Simulation summary

InGaZnO4 in the amorphous state, In atom (neighbours O at 2.05, 2.09, 2.19 and 2.20 Å; nearest metal Zn at 3.05 Å; 4.39 Å from the defect) at an O vacancy (charge +1; the missing O was bonded to 2 In, 1 Ga and 1 Zn; nearest metals Zn at 2.2 Å, In at 2.2 Å, In at 2.4 Å, Ga at 2.8 Å and Zn at 3.2 Å) by LAK on r²SCAN geometries (remark: not checked against measurements; a learned potential made the glass; it may ionize in a larger cell; the isotropic part lacks core polarization; this form is never the stable one in HSE06) → isotropic hyperfine constant A_iso of ¹¹⁵In 124 MHz, principal ¹¹⁵In hyperfine coupling constant of least magnitude 121 MHz, principal value of A(¹¹⁵In) with the second-largest magnitude 122 MHz, largest-magnitude principal value of the ¹¹⁵In hyperfine tensor 130 MHz